Calculated properties

| formula | symmetry | system | method | remark | result |
|---|---|---|---|---|---|
| Mo (molybdenum) | Im-3m | substitutional Fe on the Mo site at the 1/2⟨111⟩ 71° mixed dislocation, Burgers vector 1/2⟨111⟩, line along ⟨111⟩, glide plane (110), one defect per 8.1 Å of line | DFT-PBEsol | - | bulk value of the shortest Fe bond length 2.70 Å; Löwdin charge of Fe in the bulk 0.50 e; Hirshfeld magnetic moment of Fe in the bulk 2.34 Bohr magnetons |
| m-hafnium oxide | - | Mg incorporated on the Hf sublattice neighboring a H interstitial defect, net spin 1 μB at charge -2 and 0 μB at charge -3, in a metastable form at charge -2 | DFT-r2SCAN | one charge is never the lowest (negative U); the pair isn't bound at some charges; one vibration describes it poorly; the host also self-traps holes; such barriers missed their lab check, and real ones can be far lower | classical hole-capture energy barrier from the crossing of the configuration-coordinate curves, initial charge -3 0.38 eV |
| In-Ga-Zn oxide (amorphous, 2:1:1 metal atomic ratio) | - | O atom (neighbours Zn at 1.93 Å (which has 4 O), In at 2.09 Å (6 O), In at 2.13 Å (5 O); 2.51 Å from the defect) at an O vacancy with one H 2.6 Å away (charge -1; as H on metal; the missing O was bonded to 2 In and 2 Zn; the metals nearest to the vacant site are Zn at 1.6 Å, In at 1.9 Å, In at 2.1 Å, Zn at 2.5 Å and Zn at 3.5 Å) | DFT-r2SCAN | such values missed their lab check; a learned potential made the glass; metals trap two of the electrons, and in HSE06 such forms are almost never as stable as charge +1 | nuclear quadrupole coupling constant C_Q of ¹⁷O 4.30 MHz; quadrupolar asymmetry parameter ηQ 0.26 |
| α-cristobalite SiO2(101) slab with single (Q3) silanols at a coverage of 4.9 nm⁻² | - | O atom (in C4H12NOSi; bonded to H and Si; accepting an H bond from O, donating an H bond to O) of the adsorbed product of the step O-SiH2(NHtBu)* + OH → O-SiH(NHtBu)(OH)* + H (earlier: SiH2(NHtBu)2 binds at O-H and loses NHtBu as tBuNH2), coverage 0.61 per nm² | r²SCAN on r²SCAN+rVV10 geometries | the product may have lower forms | ground-state q_Bader(O) -1.49 e; O Bader charge (core-hole state, incl. hole charge) -0.86 e; ΔN_Bader of the adsorbate (core-hole state minus ground state, overestimates charge transfer) 0.13 |
| A-type lanthanum oxide | - | Hf incorporated on the La sublattice neighboring N incorporated on the O sublattice, charge +1, spin 1/2, on the O site with 6 La at a mean 2.73 Å, about C1 symmetry, nucleus: La with 7 O at 2.35 to 2.85 Å, 4.83 Å from the atom with the most spin | DD-PBE0 on HSE06 geometries | this charge is never the stable one | site spin magnetisation (Voronoi-cell integration) 0.002 electrons |
| BH3(ads) → BH2(ads) + H(ads) on Me-amd-precovered (2.4 nm⁻²) Ru(10-15) | - | 1.69 nm² cell, Me-amd: N,N'-dimethylacetamidinate | RPBE//rev-vdW-DF2 | the clean surface's cell may differ in width; the top lies below the separated reactants or products | transition-state destabilisation relative to the clean surface, both energies referenced to the gas (positive = less stable) 0.05 eV |
| amorphous In-Zn-O with In:Zn = 1:2 | - | O atom (bonded to 2 In and 2 Zn; to 2 In and 3 Zn without the defect; 2.68 Å from the defect) at interstitial H (charge -1; as a hydroxyl; nearest metals Zn at 2.4 Å, Zn at 2.5 Å, In at 2.9 Å, Zn at 3.0 Å and In at 3.1 Å) | HSE06 on r²SCAN geometries | such values missed their lab check; a learned potential made the glass; it may ionize in a larger cell; metals trap two of the electrons, and in HSE06 such forms are almost never as stable as charge +1; includes a lasting rearrangement of the glass | nuclear quadrupole coupling constant C_Q of ¹⁷O 1.29 MHz |
| acetic acid adsorbed on AlN(0001), with OH on three in four of the top Al atoms and H2O on the rest | - | coverage 1.00 per nm², reacted: split into C2H3O2 (on Al) and H (on O), 1 O-H bond opened | r²SCAN+rVV10 | not checked against measurements; the slab has an unscreened polarization field; the surface is metastable, as it has a lower form; other products may be lower | ΔE_ads, reactive, from the gas phase (exothermic < 0) -1.10 eV |
| a free-standing (001) film of 6 cation layers cut from antipolar orthorhombic (Pbca) ZrO2 | - | indexed on a 10.1 × 5.3 × 5.1 Å cell, with 2 × (O replaced by 2 F) on each face per 53 Å² cell | one-shot HSE06 on r²SCAN+rVV10 orbitals and geometries | this method missed its lab check; the k-mesh can miss a band edge | average bulk-referenced IP of the two surfaces 9.17 eV |
| surface reaction CCCH2CC(O)O_ads → CCH2CC(O)O_ads + C_ads over Ir(100) | - | - | harmonic transition-state theory on RPBE//rev-vdW-DF2 | - | log10(kf/s⁻¹) at 200 °C 4.6; log10(kf/s⁻¹) at 300 °C 6.1; log10(kf/s⁻¹) at 400 °C 7.1; log10 of the backward rate constant in site⁻¹ s⁻¹ at 300 °C and unit coverages 0.7 |
| gaseous Fe(CO)3(PH3) | - | name: tricarbonyl(phosphine)iron | binary-encounter-Bethe (BEB) theory on G0W0 levels//ωB97X-D3(BJ) | not checked against measurements; a ground state's spin is unsure | total electron-impact ionization cross section at the peak 18.4 Å²; electron energy at the ionization cross section maximum 88 eV |
| GaN (gallium nitride) | - | Mn incorporated on the Ga sublattice neighboring Sn incorporated on the Ga sublattice, charge +1, spin 2, about C1 symmetry, nucleus: Mn with 4 N at 1.94 to 2.06 Å, part of the defect and with the most spin | r²SCAN on HSE06 geometries | transition-metal guests' couplings missed their lab check; the orbital term is left out, and may be large | isotropic ⁵⁵Mn HFC a_iso -66.1 MHz; axial hyperfine constant b(⁵⁵Mn) (A∥ = A_iso + 2b) 22.1 MHz |
| bare Ag(111) | - | ordered monolayer of the thiol C11H22S (R-SH → RS* + ½ H2, R = undec-10-enyl), 3.97 molecules per nm², 2 per cell | rev-vdW-DF2 | without the metal adatoms that real thiolates bind | number of gauche defects in the tails 0 per cell; average number of bonds to the surface 2.5 per molecule; average S(molecule)–Ag(surface) bond distance 2.59 Å |
| Si (silicon) | - | Ga substitutional neighboring a Pt substitutional, in its lowest form at each charge | DFT-r2SCAN | the spin is unsure | transition level ε(−/0) measured from the VBM 0.63 eV; pressure coefficient of ε(0/-1) − EV -4 meV/GPa; pressure coefficient of EC − ε(0/-1) -13 meV/GPa |
| W (tungsten) | Im-3m | ordered alloy with As substituting for 1 of 16 W atoms, neutral W15As cell of symmetry Pm-3m, in tension along [100], other stresses relaxed | DFT-r2SCAN | - | volume strain εV in tension at ε = 1% 0.4 %; volume strain εV in tension at ε = 2.5% 0.9 %; volume strain εV in tension at ε = 5% 1.8 %; volume strain εV in tension at ε = 7.5% 2.6 %; volume strain εV in tension at ε = 10% 3.3 %; volume strain εV in tension at ε = 12.5% 3.9 % |
| thermal ALD of NiSi on Ni/Si-terminated NiSi(010) (axes b < a < c) from NiCp2, then SiH2Cl2 | - | doses: 10 Pa for 2 s then 100 Pa for 10 s, with 5 s purges | a mean-field microkinetic model on rev-vdW-DF2 (worse than guessing on published processes) | this model missed its lab check; growth from the precursor alone may be false; the model has no sink for the precursor's carbon, so any that stays limits growth; some by-products' volatility is assumed; no growth of NiSi, with solid C favoured; that may be false, as this functional puts deposition too far uphill | net Ni GPC at 400 °C 0.035 atoms/nm²; net Si GPC at 400 °C 0.070 atoms/nm² |
| dissociation of adsorbed CF3C(O)O into adsorbed CF3CO and O on Rh(100) | - | - | rev-vdW-DF2 | - | carbon-oxygen distance in the activated complex (bond being broken) 1.94 Å; abs(ν_imag) at the TS, rigid slab 345 1/cm; total net Bader charge of the adsorbed species in the TS geometry -1.02 e; ΔE_ZPE‡ for the forward reaction -0.08 eV |
| gallium dangling bond bonded to three N with Si substituted for the gallium atom, near the interface of Si3N4 on the polar faces of GaN | - | 0.6 Å into the GaN from interface 1, the Ga face, (0001), of GaN against Si3N4 | DFT-HSE06 | one site in one model | nearest-neighbor distance of the Si atom, to N, charge state +1 1.782 Å; intrinsic atomic orbital (IAO) partial charge of Si in charge state +1 1.07 e; peak single-atom spin from Hirshfeld population analysis, on Si, in the +1 charge state 0.53 Bohr magnetons |